## In2GaP2Sb (010) (space group Imm2), 12.5 Å slab
r2SCAN+D3(BJ) results
E_vac − E_CBM: 3.67 eV

## In3PAs2 (100) (space group Imm2), 4.3 Å slab
vdW-DF-C09 results
E_vac − E_CBM: 3.49 eV

## Te2As2Se, neutral Te-on-Se antisite in a sheet, supercell of 60 atoms
vdW-DF3-opt2 results
E_vac − E_CBM: 4.38 eV

## Al2WO6 (11-20) (space group P-31m), 9.5 Å slab
r2SCAN results
E_vac − E_CBM: 4.93 eV

## ordered Mg0.5Cd0.5S0.5Te0.5 (11-20) (space group R3m), 10.8 Å slab
optB86b-vdW results
E_vac − E_CBM: 4.04 eV

## Ca2HgI4 (space group R-3m), two-dimensional crystal, 2 layers thick
SCAN+rVV10 results
E_vac − E_CBM: 2.79 eV

## Cd3ZnSTe3 (space group R3m), (11-20) surface, 4.4 Å film
HSE12 results
E_vac − E_CBM: 3.04 eV

## trigonal Na3InCl6 (space group P-31c), (0001) surface, 18.5 Å film
r2SCAN results
E_vac − E_CBM: 4.44 eV